DFT results

PBEsol-1/2 predicts that BaSr₂I₆ (space group No. 15) has an excess of the least direct gap over the band gap in PBEsol-1/2 of 0.05 eV. PBEsol-1/2 predicts that ordered Mg₀.₈Cd₀.₂Se (space group No. 156) has an excess of the least direct gap over the band gap in PBEsol-1/2 of 0.00 eV.